| Compound | Symmetry | Theory | Bulk modulus [GPa] | expt. |
|---|---|---|---|---|
| AuI4NaO12 | P1 | r2SCAN meta-GGA | 23 | - |
| La3Pt4Zn7 | C2/m | r2SCAN meta-GGA | 98 | - |
| V3GeN | Cmcm | r2SCAN meta-GGA | 210 | - |
| strontium gallate | P2_1/c | r2SCAN meta-GGA | 83 | - |
| La3Ir2Pt2Si4 | Immm | r2SCAN meta-GGA | 140 | - |
| AsLaORh | P4/nmm | r2SCAN meta-GGA | 97 | - |
| TiW | Pmma | r2SCAN meta-GGA | 183 | - |
| As2C3Zr5 | R-3m | r2SCAN meta-GGA | 180 | - |
| Br2CuO2Sr2 | I4/mmm | r2SCAN+rVV10 | 45 | - |
| FeMoO8Sr4 | C2/m | r2SCAN+U | 133 | - |
| indium | R-3m | r2SCAN meta-GGA | 40 | In (tetragonal, I4/mmm): bulk modulus 41.1 GPa (298 K) |
| MoNi6Zn | P4/mmm | r2SCAN meta-GGA | 222 | - |
| MgPd2Sb | Fm-3m | r2SCAN meta-GGA | 119 | - |
| MgAg3Zn3 | P63/m | r2SCAN meta-GGA | 92 | - |
| MgZr3As4 | Cmmm | r2SCAN meta-GGA | 107 | - |
| BaSn2S5 | Pccn | r2SCAN+rVV10 | 40 | - |